A substitutional In impurity at the Hg site (site 2 of 2) in ordered Cd0.125Hg0.375Zn0.5Te [Pmm2] (1 in 6) was studied in LDA, where its substitution energy equals 0.3 eV.
Hf3N4 [R-3m] was studied in TASK, where its calculated band gap equals 1.9 eV. As measured, Hf3N4 (cubic Th3P4 type, I-43d) has a band gap of 1.8 eV (nearly direct; spectroscopy combined with theory, soft X-ray spectroscopy).
The (11-20) facet of NiSrSi2 [R3m] (7.8 Å film) was studied in r2SCAN, where its density of states within about 0.2 eV of the Fermi level equals 0.492 states/eV per atom.
The (010) surface of TiIrO4 [Pmn21] (9.1 Å film) was studied in LDA (remark: doubtful: the average over energy may be far from the value at the Fermi level itself, and can even change the other way), where its density of states within about 0.2 eV of the Fermi level equals 0.411 states/eV per atom.
The (10-10) facet of AlCoTi [P6_3/mmc] (10.8 Å film) was studied in EAM (force field), where its surface energy equals 1.6 J/m².
Within r²SCAN+D3(BJ)-ATM, Bi substituting for Mo in wolframite-type MgMoO4 [P2/c] (1 in 4) is found to have a net spin moment of the cell of 1 μB and a largest spin moment on one atom of 0.307 μB.
The (001) facet of GaKSe2 [C2/c] (16.1 Å film) was studied in HSE06, where its electron affinity equals 2.5 eV.
A neutral Sr-site vacancy in ordered Ba0.5Sr0.5AgZn [P-3m1] (24-atom cell, from the pure elements) was studied in HSE06 (remark: doubtful: it includes the strain energy of another functional's geometry), where its defect formation energy equals 2.2 eV.
ordered Ga0.5Al0.5Bi [R3m] was studied in N12, where its density of states within about 0.2 eV of the Fermi level equals 0.058 states/eV per atom.
Within HSE06, a substitutional Zn impurity at the Mg site in InZr2Mg [P4/mmm] (1 in 8) (remark: doubtful: it includes the strain energy of another functional's geometry) is found to have a substitution energy of -0.4 eV.
Within PBEsol, HgCu2SiS2Se2 [P1] is found to have a volume of 20 Å³ per atom.
Within PBEsol, a substitutional Cr impurity at the W site in WV4Ti [F-43m] (1 in 4) is found to have a substitution energy of 1.1 eV.